DFT results

PBEsol run on Ru2CuAl (Pmm2) finished: electronic density of states near the Fermi level (within about 0.2 eV) = 0.927 states/eV per atom, average Fermi velocity = 2.830 10⁵ m/s, modulus of rigidity (Hill average) = 80.06 GPa, E_VRH = 215.1 GPa, orientationally averaged unscreened plasma frequency = 4.884 eV, directionally averaged resistivity–mean free path product = 8.329 10⁻¹⁶ Ω m²
LDA run on TaVGe (P3m1) finished: electronic density of states near the Fermi level (within about 0.2 eV) = 0.677 states/eV per atom, average Fermi velocity = 3.409 10⁵ m/s
PBEsol run on disilver sulfide (Pn-3m) finished: c11 = 54.59 GPa, c12 = 54.67 GPa, c44 = -1.63 GPa
HSE06 run on cobalt monotelluride (P63/mmc), on the lattice of RhTe finished: magnetic moment per atom = 0.57 μB/atom